First-principles data

With LDA, we obtain for trigonal PtS₄Ti [#164] an average DOS within approximately ±0.2 eV of the Fermi level of 0.214 states/eV per atom.

With SCAN, we obtain for hexagonal CN₃Nb₂Ta₂ [#187] (+1.6% biaxial strain in the (0001) plane) (remark: doubtful) an average DOS within approximately ±0.2 eV of the Fermi level of 0.373 states/eV per atom.

With WC, we obtain for cubic Al₂LiPd [#225] an average DOS within approximately ±0.2 eV of the Fermi level of 0.223 states/eV per atom and an average Fermi velocity of 10.72 10⁵ m/s.

Calculations on orthorhombic BiP₃Se₂Te₄ [#44] (at 6 GPa) with TPSS yield an average DOS within approximately ±0.2 eV of the Fermi level of 0.511 states/eV per atom.

With LDA, we obtain for hexagonal CuIr [#187] (on the lattice of CoCu) an average DOS within approximately ±0.2 eV of the Fermi level of 0.913 states/eV per atom and an average Fermi velocity of 3.817 10⁵ m/s.

With rev-vdW-DF2, we obtain for a two-dimensional crystal of Re₂S₄Se₂V (+2% biaxial strain in its plane) an average DOS within approximately ±0.2 eV of the Fermi level of 0.334 states/eV per atom, an E(ε) − E(0) of 9.337 meV per atom and an average in-plane stress (tensile positive) of 2.577 N/m.

With PW91, we obtain for cubic CoIrMn₆N₂ [#225] an average DOS within approximately ±0.2 eV of the Fermi level of 1.194 states/eV per atom, a spin polarization near E_F of 11.93 % and a largest local magnetic moment (spin contribution) of 1.889 Bohr magnetons.

With PBE, we obtain for PtCoO2 [R-3m] (remark: doubtful) an average DOS within approximately ±0.2 eV of the Fermi level of 0.207 states/eV per atom.

With WC, we obtain for MoPtSi [I4mm] an average DOS within approximately ±0.2 eV of the Fermi level of 0.888 states/eV per atom and an average Fermi velocity of 3.822 10⁵ m/s.

Calculations on monoclinic AgCu₄Rh [#8] with LDA yield an average DOS within approximately ±0.2 eV of the Fermi level of 0.498 states/eV per atom.

Calculations on monoclinic Al₂Cu [#12] (-0.5% biaxial strain in the (001) plane) with PBE yield an average DOS within approximately ±0.2 eV of the Fermi level of 0.292 states/eV per atom.

Calculations on TiNiTe4 [P2/m] with BLYP yield an average DOS within approximately ±0.2 eV of the Fermi level of 0.692 states/eV per atom.

With optB88-vdW, we obtain for 1T-MoS₂ an average DOS within approximately ±0.2 eV of the Fermi level of 0.422 states/eV per atom.

With PBE, we obtain for hexagonal Ag₂La [#191] (on the lattice of LaCu2) an average DOS within approximately ±0.2 eV of the Fermi level of 0.587 states/eV per atom and an average Fermi velocity of 5.532 10⁵ m/s.

With rSCAN, we obtain for Ti3AuC [Pm-3m] (on the lattice of Ti3TlC) an average DOS within approximately ±0.2 eV of the Fermi level of 0.479 states/eV per atom.

Calculations on cubic Co₄NbTi [#216] (+3.6% biaxial strain in the (111) plane) with PBEsol yield an average DOS within approximately ±0.2 eV of the Fermi level of 1.502 states/eV per atom, a spin polarization near E_F of -19.87 %, a largest local magnetic moment (spin contribution) of 0.785 Bohr magnetons and an average in-plane stress (tensile positive) of 13.60 GPa.

With LDA, we obtain for trigonal AsGaIn₂Sb₂ [#156] an average DOS within approximately ±0.2 eV of the Fermi level of 0.093 states/eV per atom.

Calculations on cubic AlCaHfO₆Sr [#216] with optB88-vdW yield an average DOS within approximately ±0.2 eV of the Fermi level of 0.444 states/eV per atom.

Calculations on tetragonal PdSiW [#107] with PBE yield an average DOS within approximately ±0.2 eV of the Fermi level of 0.924 states/eV per atom and an average Fermi velocity of 3.184 10⁵ m/s.

With LDA (VWN), we obtain for tetragonal AgCo [#123] (on the lattice of CoPt) an average DOS within approximately ±0.2 eV of the Fermi level of 1.249 states/eV per atom, a spin polarization near E_F of -75.86 % and a largest local magnetic moment (spin contribution) of 1.624 Bohr magnetons.

With WC, we obtain for monoclinic Fe₃Ni₂ [#12] an average DOS within approximately ±0.2 eV of the Fermi level of 1.134 states/eV per atom, a spin polarization near E_F of -38.97 % and a largest local magnetic moment (spin contribution) of 2.500 Bohr magnetons. As measured, Fe0.6Ni0.4 (alloy, Fm-3m) has an ordered moment of 2.44 μB (polycrystal, for Fe, 298 K, disordered, neutron scattering).

Calculations on cubic AlLi₂Rh [#216] with PBE yield an average DOS within approximately ±0.2 eV of the Fermi level of 0.328 states/eV per atom and an average Fermi velocity of 7.889 10⁵ m/s.

With PBE, we obtain for trigonal CoCuSn₂Zr₂ [#156] (remark: doubtful) an average DOS within approximately ±0.2 eV of the Fermi level of 0.137 states/eV per atom.

Calculations on monoclinic PdPt₂Si₄Ti [#6] with PBEsol yield an average DOS within approximately ±0.2 eV of the Fermi level of 0.571 states/eV per atom.